HSE06 ΔSCF on r²SCAN+rVV10 geometries gives a surface Al atom (bonded to F and 4 O, and to F of the adsorbate; 3.4 Å below the adsorbate-free surface's top heavy atom) beside reacted SiF4 (split into F3Si (on Al, F and O) and F (on Al)) on amorphous Al2O3 surface with F at an areal density of 7.2 atoms/nm² (areal coverage of 0.90 per square nanometer) (remark: its lab check passed, but had no case like this; one small patch, and a learned potential made the glass; the surface is metastable, as it has a lower form; its calibration, in a metal, may not carry over; other products may be lower) a core-level Al 2p3/2 binding energy (from the vacuum level of the adsorbate-free surface, calibrated to one measured line) of 81.65 eV.